First-principles data

formula, case, functional, remark, bond distance of the new Ge-Cl bond in the final state [Å]
"dimerized (100) face of Si0.5Ge0.5 (2×1 reconstruction, every dimer atom singly H-terminated)", "reaction Ge-H* + SiHCl3 → Ge-Cl* + SiH2Cl2, 1.22 nm² periodic slab model", r²SCAN+rVV10, one random arrangement of the alloy, 2.19
"H-terminated Ge(100)-(2×1), one H per surface dimer atom", "reaction Ge-H* + GeCl4 → Ge-Cl* + GeHCl3, 1.28 nm² periodic slab model", r²SCAN+rVV10, -, 2.19